Calculated properties

ScAl intermetallic (Pm-3m), S bound to the Sc vacancy, S next to 7 Sc and 3 Al, one Al atom moved from its own site to a site of Sc / DFT-r2SCAN / d_min(S-Sc) 2.54 Å / d_min(S-Al) 3.26 Å / off-center displacement of S from the vacancy at the nearest ideal Al site 0.50 Å